Computed values

r2SCAN+D3(BJ) gives triclinic Sn3SiSSe7 (P1) (remark: doubtful: it includes the strain energy of another functional's geometry) a Sn4SSe7–Si4SSe7 mixing energy (C2 endmembers as reference) of 1.734 meV per atom.
r2SCAN gives the (11-20) facet of rhombohedral NaYS2 (R-3m) (3.9 Å film) an average nearest-neighbor distance ⟨d_NN⟩ of 2.607 Å, a slab thickness between the outermost nuclei of 2.152 Å and a minimum atomic pair distance r_min of 2.563 Å.
PBEsol gives the point defect Cd_Ga in rhombohedral Sc2InGaO6 (R3) (1 in 4) a lattice constant a of 5.327 Å, a c lattice constant of 14.27 Å, a mean dopant–neighbour distance over the 6 closest atoms of 2.242 Å and a change in cell volume per atom of 2.268 %.
SevenNet-l3i5+D3(BJ) (machine-learned potential) gives luzonite-type In0.25Ga0.75N a mean atomic volume of 13 A^3/atom.
PBE gives the point defect Bi_Se (site 3 of 5) in trigonal ordered PtSe1.25Te0.75 (P3m1) (20% Bi) an electronic density of states near the Fermi level (within about 0.4 eV) of 0.353 states/eV per atom.
LDA predicts that a sheet of Bi4Sb2Te9 has an electron affinity χ of 4.6 eV.
PBEsol gives a (110) film of InAs (about 9 Å thick, with Sb for the outermost As) an electron affinity χ of 3.9 eV.
r2SCAN predicts that the neutral point defect Va_Mg (site 6 of 7) in orthorhombic LiMg14Sn (Amm2) (32-atom cell) has a mean outward displacement of first-shell atoms from the defect site of -0.036 Å and a largest displacement of a host atom of 0.085 Å.
PBEsol gives the point defect Au_Cu in tetragonal NiCuAl2 (P4/mmm) (12.5% Au) a lattice constant a of 2.903 Å, a c lattice constant of 5.927 Å, a mean dopant–neighbour distance over the 8 closest atoms of 2.626 Å and a change in cell volume per atom of 1.747 %.
PBE gives the (010) surface of W3Mo2 (Fmmm) (9.0 Å film) a work function Φ of 4.8 eV.
PBEsol gives the (010) facet of monoclinic ordered Zr0.5Ti0.5Si (P2_1/m) (7.4 Å film) an average nearest-neighbor distance ⟨d_NN⟩ of 2.493 Å, a slab thickness between the outermost nuclei of 5.705 Å and a minimum atomic pair distance r_min of 2.370 Å.
PBEsol gives the point defect Ag_Cu in hexagonal Au2CuSn3 (P6_3/mcm) (16.7% Ag) an electronic density of states near the Fermi level (within about 0.4 eV) of 0.369 states/eV per atom.
BLYP gives the (001) facet of orthorhombic YSc2N3 (Cmcm) (11.7 Å film) an ionization potential of 3.1 eV.
PBEsol predicts that the neutral point defect Va_Si (site 1 of 11) in trigonal GeSi11 (P3m1) (48-atom cell, Si-rich) (remark: doubtful: it includes the strain energy of another functional's geometry) has an E_form of 2.9 eV.
r2SCAN+D3(BJ) predicts that a sheet of monoclinic ordered WS0.5Se1.5 (C2/m) (1 layer) has a theoretical electronic band gap of 1.7 eV.
PBEsol predicts that rhombohedral ordered In0.5Ga0.5Te (R-3m) has an electronic density of states near the Fermi level (within about 0.4 eV) of 0.413 states/eV per atom.